m-HfO2(-111) with surface hydroxyls present as bridging OH (2.3 nm⁻²) and terminal OH (2.3 nm⁻²), reaction MoOCl4 → MoOCl3* + Cl*, in-plane cell area 1.31 nm² by HSE06-D3(BJ)//r²SCAN+rVV10 (remark: r2SCAN+rVV10 missed its lab check on barriers; a higher saddle may lie on the way; a lower path may exist; other bonds change too) → E_TS − E(separated reactants) -2.30 eV
W (110), bare, reaction LaCp3 → C15H14La* + H* (by C-H scission; LaCp3 = tris(cyclopentadienyl)lanthanum) at a full inhibitor layer of aniline (bound by aniline → C6H6N* + ½ H2; 2.7 per nm²), in-plane cell area 1.48 nm² by optB88-vdW//r²SCAN+rVV10 (remark: not checked against measurements; an unconfirmed saddle; the inhibitors move aside, over an unknown barrier) → E_TS − E(separated reactants) 0.25 eV, activation energy from the adsorbed state 1.59 eV, transition-state energy difference between the inhibited and uninhibited surfaces (inhibited − uninhibited, each at its best site) 2.95 eV
Ru (0001), bare, reaction [C4H9S]* + CoCp2 → C5H5* + [C4H9S]Co(C5H5) (CoCp2 = bis(cyclopentadienyl)cobalt) at a full inhibitor layer of butanethiol (bound by BuSH → C4H9S* + ½ H2; 5.7 per nm²), less one molecule per cell,, in-plane cell area 1.57 nm² by optB88-vdW//r²SCAN+rVV10 (remark: not checked against measurements; from a constrained structure, not a true saddle; the true top may be higher) → E_TS − E(separated reactants) 1.42 eV, activation energy from the adsorbed state 2.09 eV
clean TiN(100) surface, reaction [C4H9S]* + GaMe3 → Me* + [C4H9S]GaMe2 (GaMe3 = trimethylgallium) at a full inhibitor layer of butanethiol (bound by BuSH → C4H9S* + ½ H2; 5.6 per nm²), less one molecule per cell,, in-plane cell area 1.78 nm² by optB88-vdW//r²SCAN+rVV10 (remark: not checked against measurements; from a constrained structure, not a true saddle; the products lie above the transition state; the reference layer relaxed to a lower form; the top may be a constrained point on the way into the layer) → E_TS − E(separated reactants) 0.52 eV